Computed values

Crystal  Symmetry  Functional  Result
ordered Hf0.8Zr0.2C  No. 71  GGA-PBEsol  DOS within ~0.4 eV of EF 0.152 states/eV per atom
ordered Mg0.5Zn0.5Te  No. 156  HSE06@PBE  computed VBM–CBM gap 2.14 eV